Calculated properties

revTPSS gives ordered ZnTe0.75Se0.25 [P-43m] a computed band gap of 1.28 eV.